PBEsol run on Ga₃Al₃B₂P₈ (R3m, rhombohedral) finished: bulk modulus = 96 GPa
MACE-MPA-0+D3(BJ) (machine-learned potential) run on SrCaBi₄O₈ (strontium calcium bismuth oxide) (Cm, monoclinic) finished: bulk modulus = 34 GPa
PBEsol run on Ga3AlAs3Sb (Amm2) finished: bulk modulus = 65 GPa
EAM (force field) run on intermetallic Fe₄Pd₅ (I4/mmm, tetragonal) (remark: doubtful: the cell is unstable against strain in DFT) finished: bulk modulus = 180 GPa